When an O atom (bonded to 1 In and 2 Ga; 3.27 Å from the defect) at interstitial H (charge -1; as a hydroxyl; nearest metals Ga at 2.6 Å, Zn at 2.6 Å, Zn at 2.7 Å, In at 3.0 Å and Ga at 3.2 Å) in amorphous InGaZnO4 is calculated with LAK on r2SCAN geometries (remark: such values missed their lab check; a learned potential made the glass; it may ionize in a larger cell; metals trap two of the electrons, and in HSE06 such forms are almost never as stable as charge +1; includes a lasting rearrangement of the glass), the quadrupole coupling C_Q of ¹⁷O is 4.19 MHz. We ran r²SCAN on an O atom (bonded to 2 In and 2 Zn; 2.79 Å from the defect) at an O vacancy holding one H (charge +1; as H on metal; the missing O was bonded to 3 In and 1 Zn; nearest metals In at 1.9 Å, In at 2.5 Å, In at 2.5 Å, Zn at 2.6 Å and In at 3.3 Å) in In-Ga-Zn oxide (amorphous, 5:1:3 metal atomic ratio) (remark: such values missed their lab check; a learned potential made the glass; includes a lasting rearrangement of the glass; the sign means little, as η is near 1) and found that its quadrupole coupling C_Q of ¹⁷O is -1.75 MHz and its field-gradient asymmetry η is 0.99. We ran r²SCAN on an O atom (bonded to 4 In; 3.30 Å from the defect) at an O vacancy (charge +2; the missing O was bonded to 3 In; nearest metals In at 1.9 Å, In at 2.2 Å, In at 2.6 Å, In at 3.5 Å and In at 3.7 Å) in In-Ga-Zn oxide (amorphous, 10:1:1 metal atomic ratio) (remark: such values missed their lab check; a learned potential made the glass; the structure isn't a minimum in HSE06; includes a lasting rearrangement of the glass) and found that its quadrupole coupling C_Q of ¹⁷O is -1.69 MHz and its field-gradient asymmetry η is 0.46. We ran LAK on r2SCAN geometries on an O atom (bonded to 1 Ga and 3 Zn; to 1 Ga and 2 Zn without the defect; 3.55 Å from the defect) at an O vacancy (charge +2; the missing O was bonded to 1 In, 1 Ga and 2 Zn; nearest metals Zn at 1.8 Å, In at 2.1 Å, Zn at 2.5 Å, Ga at 2.7 Å and Zn at 3.1 Å) in In-Ga-Zn oxide (amorphous, 2:1:3 metal atomic ratio) (remark: such values missed their lab check; a learned potential made the glass; includes a lasting rearrangement of the glass) and found that its quadrupole coupling C_Q of ¹⁷O is 2.39 MHz. We ran r2SCAN with semicore states on an O atom (bonded to 1 In and 2 Ga at 1.85 to 2.16 Å) in amorphous In-Ga oxide (In:Ga = 1:2) (defect-free, quenched sample 1) (remark: such values missed their lab check; a learned potential made the glass) and found that its quadrupole coupling C_Q of ¹⁷O is 5.98 MHz. When an O atom (bonded to 3 In and 1 Ga; 2.83 Å from the defect) at an O vacancy (charge +2; the missing O was bonded to 1 In and 3 Zn; nearest metals Zn at 2.4 Å, Zn at 2.4 Å, Zn at 2.4 Å, In at 2.6 Å and Zn at 3.1 Å) in In-Ga-Zn oxide (amorphous, 1:1:4 metal atomic ratio) is calculated with HSE06 on r2SCAN geometries (remark: such values missed their lab check; a learned potential made the glass; includes a lasting rearrangement of the glass), the quadrupole coupling C_Q of ¹⁷O is 2.55 MHz.